First-principles data

Calculations on a 3-layer stack of InSe in AbbA CaaC AbbA stacking (sites labeled bottom to top, uppercase for anions, external vertical electric field D/ε0, upward taken as positive, frozen geometry) with DFT-LDA (remark: not checked against measurements) yield a computed band gap at 2 V/nm of 0.768 eV.

With rev-vdW-DF2, we obtain for an antiparallel bilayer of WS2 on MoS2 in AbA CbC stacking (sites lettered from the bottom, anions in capitals, strained to a common lattice, in an applied vertical field D/ε0, positive upward, atoms held fixed) (remark: not checked against measurements) a computed band gap at 2 V/nm of 1.114 eV.

Calculations on a 3-layer stack of WSe2 in AbA CaC AbA stacking (sites lettered from the bottom, anions in capitals, in an applied vertical field D/ε0, positive upward, atoms held fixed) with DFT-LDA (remark: not checked against measurements) yield a computed band gap at 2 V/nm of 1.048 eV.

Calculations on a 3-layer stack of MoS2 in AbA BcB CaC stacking (sites lettered from the bottom, anions in capitals, in an applied vertical field D/ε0, positive upward, atoms held fixed) with DFT-LDA (remark: not checked against measurements) yield a computed band gap at 2 V/nm of 0.817 eV.

With DFT-LDA, we obtain for a 3-layer stack of WS2 in AbA CaC AbA stacking (sites lettered from the bottom, anions in capitals, in an applied vertical field D/ε0, positive upward, atoms held fixed) (remark: not checked against measurements) a computed band gap at 2 V/nm of 1.051 eV.